Computed values

Calculations on the etch step (*Ge)3Ge• + BCl3(g) → (*Ge)3GeCl + BCl2(g) (the dangling bond taking Cl from BCl3) on H-terminated Ge(111) (one H per surface Ge atom) (1.25 nm² cell) with RPBE//r2SCAN+rVV10 (remark: not checked against measurements; a state is metallic, and so sensitive to the k-mesh) yield a pre-reaction adsorption energy (negative = favorable) of 0.11 eV.

With r2SCAN+rVV10//rev-vdW-DF2, we obtain for Al(CH3CH(CH2)CH3)3 adsorbed on Al/Ni-terminated NiAl(110) precovered with 2.4 Me-amd per nm² (1.64 nm² cell, Me-amd: N,N'-dimethylacetamidinate) (remark: the same calculation in rev-vdW-DF2 missed its lab check on clean surfaces; it may split as it lands) an adsorbate binding energy (negative = attractive) of -0.76 eV.

With LAK on r2SCAN geometries, we obtain for an H atom (neighbours Ga at 1.60 Å (which has 3 O), In at 2.05 Å (5 O), Ga at 2.12 Å (4 O); nearest O at 2.47 and 2.47 Å) at an O vacancy holding one H (charge +1; as H on metal; the missing O was bonded to 1 In and 2 Ga; nearest metals Ga at 1.8 Å, Ga at 1.9 Å, In at 2.1 Å, Ga at 3.0 Å and Ga at 3.3 Å) in amorphous indium-gallium oxide (1:2 In:Ga) (remark: such values missed their lab check, which had only other elements; a learned potential made the glass) a ²H QCC (C_Q) of 0.077 MHz and an EFG asymmetry parameter η of 0.47.

Calculations on a Ge-for-S substitution (GeS) in B1 PbS with r2SCAN+rVV10 with HSE06 band edges (remark: a further charge may be stable; this method missed its lab check) yield a maximum stable charge state of 0.00 e.

With DD-PBE0 on HSE06 geometries, we obtain for the Ca-In pair (CaGa–InGa) in β-Ga2O3 (C2/m) (charge 0, spin 1/2, on the Ga site with 6 O at a mean 2.00 Å and the Ga site with 6 O at a mean 2.00 Å, about C1 symmetry) a total calcium spin population of 0.00 electrons, a total gallium spin population of -0.01 electrons, a total indium spin population of 0.00 electrons and a total oxygen spin population of 1.01 electrons.

Calculations on Si at the bcc-W Σ17 (530)[001] symmetric tilt grain boundary (one solute atom per 0.88 nm²) with DFT-r2SCAN (remark: this method missed its lab check) yield an energy change on moving the solute from a substitutional site in bulk W to the most stable segregation site of -1.32 eV.

With DFT-HSE06, we obtain for the Ta-N pair (Ta_Hf–N_i) in monoclinic HfO2 (P2_1/c) (charge -3, spin 1/2, about C1 symmetry, nucleus: Hf with 7 O at 2.03 to 2.60 Å and 1 N at 2.23 Å, 3.42 Å from the atom with the most spin) (remark: hardly checked against measurements for such a metal; the isotropic part lacks core polarization) a ¹⁷⁷Hf A-tensor eigenvalue of smallest magnitude of 91.9 MHz, an intermediate-magnitude principal value of the ¹⁷⁷Hf hyperfine tensor of 93.9 MHz and a hafnium-177 hyperfine interaction tensor eigenvalue farthest from zero of 95.3 MHz.

With r2SCAN+rVV10, we obtain for the band of the symmetric Hf-C stretch of CH bonded to two C and Hf (mixed with the skeletal bend at Hf bonded to five C and three O; one mode per cell) at the reacting site before the step O-Hf(C5H5)(OH)2* + H2O → O-Hf(OH)3* + CpH (earlier: HfCp(NMe2)3 binds at O-H and loses NMe2 as HNMe2, then H2O replaces the grafted group's NMe2 with OH, releasing HNMe2 (twice)) on Q³ α-cristobalite SiO2(101) surface (4.9 SiOH nm⁻²) (1.6 nm² cell) (remark: less sure, as it couples to atoms that were held) a proportion of the band due to the named motion of 54 %.

With DFT-r2SCAN, we obtain for Ti substituted on the Al sublattice at the Al-terminated θ-CuAl2(001) ‖ TiN(001) coincidence interface (one solute atom per 0.72 nm², matched at 1:4 surface cells, rotated by 0°, TiN strained by 0.3% and 0.3%) (remark: this method missed its lab check; an idealized interface, with no sites tried inside the TiN) a Rice-Wang change in cleavage work per impurity atom (negative when embrittling), impurity left on the TiN side of the cleaved interface of 3.44 eV and a ΔW_sep (solute on the TiN fracture surface) of 0.77 J/m2.

Calculations on the reaction HCHO* → HCO* + H* on Ru(0001) precovered with 1.9 chd per nm² (1.59 nm² cell, chd: 1,3-cyclohexadiene) with rev-vdW-DF2 (remark: this method missed its lab check on clean surfaces' barriers; the clean surface's cell may differ in width) yield a ΔEa,app (covered − clean), with gas-phase reference states of -0.10 eV.

Calculations on Pd at the Σ5 (001) twist grain boundary in bcc Mo (one solute atom per 0.99 nm²) with RPBE (remark: the same calculation in r2SCAN missed its lab check) yield an energy change on moving the solute from a substitutional site in bulk Mo to the most stable segregation site of -1.15 eV.

Calculations on an individual Al adatom on Cu(110) at +1.5% (tensile) in-plane biaxial strain with transition-state theory on PBEsol with r2SCAN+rVV10's prefactor (remark: not checked against measurements; the prefactor is assumed, and may be tenfold off) yield an atomic exchange rate per path, adatom with surface atom, at 25 °C of 5.9e+08 s⁻¹, an atomic exchange rate per path, adatom with surface atom, at 100 °C of 3.4e+09 s⁻¹, an atomic exchange rate per path, adatom with surface atom, at 250 °C of 2.4e+10 s⁻¹ and an atomic exchange rate per path, adatom with surface atom, at 400 °C of 7.3e+10 s⁻¹.

Calculations on Cu_Ni substitutional defect at the coincidence-site interface of NiAl(110) and Ta-terminated WC-structured TaN(0001) (one solute atom per 1.51 nm², matched at 13:20 surface cells, rotated by 16.1°, TaN strained by 1.5% and -0.6%) with DFT-r2SCAN (remark: this method missed its lab check; an idealized interface, with no sites tried inside the TaN; the host has moments that may be an artifact; the conductor would break within itself first) yield a Rice-Wang change in cleavage work per impurity atom (negative when embrittling), impurity left on the NiAl side of the cleaved interface of -0.19 eV and a ΔW_sep (solute on the NiAl fracture surface) of -0.02 J/m2.

Calculations on an ordered monolayer of the phosphonic acid C18H39O3P (R-PO(OH)2 → RPO3H* + H*, R = octadecyl, H* on a surface anion) on bare tetragonal SrTiO3(001), TiO2-ended (2.2 molecules per nm², 2 per cell) with optB88-vdW on rev-vdW-DF2 geometries (remark: this kind of calculation missed its lab check; such changes were mostly too negative) yield a work function change upon coating (vacuum level shift, no band bending) of -0.63 eV.

Calculations on a Ga atom (bonded to 5 O; 3.40 Å from the defect) at an O vacancy holding one H (charge +1; as H on metal; the missing O was bonded to 3 Ga; nearest metals Ga at 1.9 Å, Ga at 2.2 Å, Ga at 2.5 Å, Ga at 3.4 Å and Ga at 3.4 Å) in amorphous indium-gallium oxide (1:5 In:Ga) with LAK on r2SCAN geometries (remark: such values missed their lab check; a learned potential made the glass; includes a lasting rearrangement of the glass) yield a NQCC C_Q for Ga-71 of 11.8 MHz.

With DFT-r2SCAN, we obtain for a Zn atom (bonded to 4 O; 3.10 Å from the defect) at interstitial H (charge +1; as a hydroxyl; nearest metals Zn at 2.4 Å, Ga at 2.5 Å, Ga at 2.5 Å, In at 2.7 Å and In at 2.8 Å) in amorphous In-Ga-Zn oxide (In:Ga:Zn = 1:4:1) (remark: not checked against measurements; a learned potential made the glass; without the cell's charged background, about 0.2 eV higher per unit of positive charge; with the core hole its sign may differ) an initial-state Zn 1s binding energy relative to the average for zinc in the defect-free film of 0.04 eV and an initial-state chemical shift of the Zn 1s XPS binding energy from the same atom's defect-free value of 0.16 eV.

Calculations on an additional Cl atom in a-Mo2C (in one cell, at the highest saddle of the easiest endless path, with nearby atoms Mo 2.34, Mo 2.39, Mo 2.39, Mo 2.53, C 2.64, Mo 2.87 Å away, without zero-point energy) with DFT-r2SCAN (remark: not checked against measurements; the glass itself settled at a site, which makes this unsure; a site's energy may be too low, if the glass itself settled; a most stable site has a host atom moved to another place, and a lower one may have been missed; an unconverged hop may be higher; for H in metallic glasses such barriers are mostly above the measured ones; a learned potential made the glass) yield an activation barrier for diffusion of 3.22 eV.

Calculations on a Si atom (bonded to 4 O at 1.60 to 1.63 Å; 3.7 Å from the defect's centre; 1.7 Å into the amorphous SiO2 from the interface) at interstitial H (charge 0; spin moment 1 μB; 2.0 Å into the amorphous SiO2 from the interface) in a stack of SiO2/Si(111) interface with r2SCAN ΔSCF on HSE06 geometries (remark: atoms' shifts narrowly missed their lab check; one small model of the interface; the mean of any spin-split line; a bond of the stack has broken; the frozen core made Si's shifts 12% too large in test molecules; includes this model's interface dipole) yield a Si 2p CLS vs. the average BE inside defect-free Si of 3.43 eV.

Calculations on a W-for-Ga substitution (WGa) in wurtzite GaN (P6_3mc) (charge +1, spin 1, about C3v symmetry, nucleus: Ga with 4 N at 1.94 to 1.98 Å, 3.28 Å from the atom with the most spin, mean of 3 alike) with r2SCAN on HSE06 geometries (remark: the isotropic part lacks core polarization; in a test radical the isotropic part was over 25% off the all-electron value) yield a ⁶⁹Ga isotropic hyperfine coupling of 50.7 MHz and an anisotropic part (A∥ − a_iso)/2 of the ⁶⁹Ga hyperfine interaction of 2.44 MHz.

Calculations on the C-C pair (CSi–CSi) in 4H-SiC (P6_3mc) (4H polytype, charge +1, C1 symmetry, local vibrational mode: the highest of 5) with HSE06 at r2SCAN's lattice (remark: may lie within the host's longitudinal optical band) yield a harmonic frequency of 1039 cm⁻¹.

Calculations on the reaction TiI4(g) + 6 SiH4(g) → TiSi2(s) + 4 SiH3I(g) + 6 H2(g) with ωB97M(2) with measured sublimation enthalpies and rev-vdW-DF2's formation energy of the solid (remark: the same calculation in ωB97M-V missed its lab check) yield a ΔH(298 K) of reaction of -0.48 eV.

Calculations on TaAl3 (I4/mmm) (D022 structure, in compression along [110], other stresses relaxed) with DFT-r2SCAN yield a true compressive stress at 12% compression of 65.8 GPa.

With PBEsol on HSE06 geometries, we obtain for an O vacancy with added 2 H (charge +4; 1.4 Å into the amorphous Al2O3 from the interface; nearest its centre are O at 1.8 Å, H at 2.2 Å and O at 2.2 Å) in a stack of Al2O3 on SiO2 (both amorphous) (remark: atoms' shifts narrowly missed their lab check; one small model of the interface; includes a wider rearrangement of the stack; an unsure alignment; the passivant doesn't stay bonded at the defect) a defect-induced initial-state O 1s core-level shift for one atom 1.8 Å from the defect center of 1.05 eV, a defect-induced initial-state O 1s core-level shift for one atom 2.2 Å from the defect center of 1.63 eV, a defect-induced initial-state Al 2p core-level shift for one atom 2.3 Å from the defect center of 1.86 eV, a defect-induced initial-state O 1s core-level shift for one atom 2.6 Å from the defect center of 3.16 eV, a defect-induced initial-state Al 2p core-level shift for one atom 3.4 Å from the defect center of 2.43 eV and a defect-induced initial-state O 1s core-level shift for one atom 3.5 Å from the defect center of 1.92 eV.

With DFT-HSE06, we obtain for the Ga-vacancy pair (GaZr–VO) in monoclinic ZrO2 (P2_1/c) (charge -2, spin 1/2, on the O site with 3 Zr at a mean 2.09 Å, about C1 symmetry, nucleus: Zr with 6 O at 2.11 to 2.26 Å, with the most spin) (remark: hardly checked against measurements for such a metal; much of the isotropic part may be the PAW potential's error; the isotropic part is numerically unsure by about 3 MHz; the orbital term is left out, and may be large; the isotropic part lacks core polarization) an a_iso(⁹¹Zr) of 69.1 MHz.

Calculations on an ordered monolayer of the phosphonic acid C18H39O3P (R-PO(OH)2 → RPO3H* + ½ H2, R = octadecyl) on Ni(111) (clean surface) (3.21 molecules per nm², 1 per cell) with r2SCAN+rVV10 on rev-vdW-DF2 geometries (remark: not checked against measurements) yield a reaction energy per molecule relative to the uncoated surface and gas-phase molecules (negative = favorable) of -3.32 eV and a work function of the bare surface of 5.01 eV.

With rev-vdW-DF2, we obtain for the surface reaction CH2C(C)CH2_ads → CH2C(C)CH_ads + H_ads on RuAl(110), Al/Ru termination (remark: not checked against measurements) a reaction energy relative to isolated adsorbed species, without coadsorbate interactions of -0.04 eV.

Calculations on SiH2Cl2 on an AlN(0001) slab with 75% as many F as top Al atoms (coverage 1.00 per nm², intact) with r2SCAN+rVV10 (remark: the slab has an unscreened polarization field; at best metastable, as a reacted form is lower in r2SCAN+rVV10; a bond of the surface opens) yield a minimum Cl-Al distance between adsorbate Cl and surface Al of 2.36 Å, a largest Δr(Si–Cl) upon adsorption of 0.056 Å and a largest Δr(Si–H) upon adsorption of -0.012 Å.

Calculations on AlN (wurtzite), Ca content 16.7% and Si content 16.7% of cation sites ((0001) film at +1% biaxial strain, one quasi-random Al32Ca8Si8N48 cell, uniform polarization reversal through the layered hexagonal structure) with r2SCAN+rVV10 (remark: this method missed its lab check; real films switch at far lower fields) yield an intrinsic coercive field from the maximum slope of the switching path, forward of 37.4 MV/cm and a backward-switching intrinsic Ec, from the steepest gradient of the energy–polarization path of 38.7 MV/cm.

With DFT-r2SCAN, we obtain for Mg substituting for Rh at the Σ3 (112)[1-10] symmetric tilt grain boundary in CsCl-type RhAl (substituting for Rh 1.4 Å from the boundary plane, one solute atom per 0.87 nm²) (remark: not checked against measurements) a segregation energy from substitutional solution in the RhAl bulk (negative when the solute is bound) of -1.13 eV.

Calculations on Si on Al's site next to Si on Al's site in alpha-Al2O3 (R-3c) (charge -1, spin 1/2, about C3 symmetry, nucleus: Al with 6 O at 1.89 to 1.97 Å, 2.85 Å from the atom with the most spin) with PBEsol on HSE06 geometries (remark: this charge is never the stable one) yield an aluminum-27 nuclear quadrupole coupling eQV_zz/h of 0.93 MHz and a Voronoi spin population of the atom of 0.048 electrons.

Calculations on the reaction Sn(C2H5)2* + F* + C2H6(g) → Sn(C2H5)3* + HF(g) at a top Sn atom (originally bonded to 5 O and 1 F) on fluorinated (110) face of rutile-phase SnO2 carrying 9.3 fluorine atoms per square nanometer (1.29 nm² cell) with RPBE//r2SCAN+rVV10 (remark: not checked against measurements; a state may be metastable; sensitive to the slab's thickness) yield a reaction energy for uptake of the ligand of 1.61 eV.

With r2SCAN+rVV10//rev-vdW-DF2, we obtain for the elementary step CF3CHO* + * → CF3CO* + H* on Ir(100) (remark: not checked against measurements) a reaction energy relative to isolated adsorbed species, without coadsorbate interactions of -0.93 eV.